Y4AgAl3 (110) (#123), t_film = 10.0 Å by PET-MAD-S 1.6 (machine-learned potential) → surface energy 1.16 J/m2
Ti5CrRh4 (110) (#123), t_film = 8.4 Å by DFT-r2SCAN (remark: doubtful) → surface energy 1.95 J/m2